HSE06 predicts that PbRuBa$_{2}$O$_{6}$ (P4/mmm, No. 123) (remark: doubtful) has a highest spin moment of any atom of 1.728 Bohr magnetons.